Q: What does LDA (VWN) give for the (001) surface of TaNb2 in Fmmm (21.1 Å film) (remark: doubtful: it includes the strain energy of another functional's geometry)?
A: The surface energy per unit area is 2.34 J/m^2.

Task: estimate the PET-MAD-S 1.6 (machine-learned potential) result for a 2D sheet of WMoTeSe3.
Answer: E_mix (reference: WMoTe4 and WMoSe4 sheets of the same type) 13.02 meV per atom

Q: What does r²SCAN give for trigonal Sr2MnSnO6 in P-3m1, #164 (remark: doubtful: it includes the strain energy of another functional's geometry)?
A: The formation energy from the elements is -2.39 eV atom⁻¹.

Task: estimate the GGA-PBE result for a (001)-oriented surface of tetragonal Zr2Ag in I4/mmm, #139 (17.9 Å film) (remark: doubtful: it includes the strain energy of another functional's geometry).
Answer: surface energy per unit area 2.23 J/m^2